Simulation summary

r2SCAN predicts that Ti4N3 (space group R-3m) has a rate of change of the top mode's frequency with pressure of 3.5 cm-1/GPa, a Grüneisen parameter of the highest-frequency mode of 1.41, a lowest mode gamma of vibrations at 50 cm-1 or higher of 0.6 and an elastic bulk modulus of 241 GPa.
r2SCAN predicts that NaGaO2 (space group Pna21) has a phonon cutoff frequency of 769 cm-1, a highest longitudinal-optic mode frequency at the Brillouin zone centre of 769 cm-1, a ⟨ω_ph⟩ of 340 cm-1, a Debye temperature from the first moment of the phonon density of states of 652 K, a largest phonon DOS gap of 98 cm-1 and a zero-point energy (ZPE) of 63.2 meV atom⁻¹.